Calculated properties

At the r²SCAN level, Cs2Ba2Zn3P4 (cesium barium zinc phosphide) [P-3m1, no. 164] shows a total magnetic moment per atom of 0.00 Bohr magnetons per atom.
According to r2SCAN+rVV10, intermetallic BaSn2Bi [P4/mmm, no. 123] has a calculated bandgap of 0.00 eV.
At the DD-r2SCANH with spin-orbit coupling level, Pb3CdS4 (lead cadmium sulfide) [C2/m, no. 12] shows a difference between the lowest direct and fundamental band gaps (E_dir − Eg) in DD-r2SCANH of 0.25 eV.
At the r²SCAN level, LaScS3 (lanthanum scandium sulfide) [Pnma, no. 62] shows a volumetric mass density of 4.07 g/cm^3, an energy above the convex hull of competing phases of -26 meV per atom and an E_coh per atom of 5.75 eV atom⁻¹.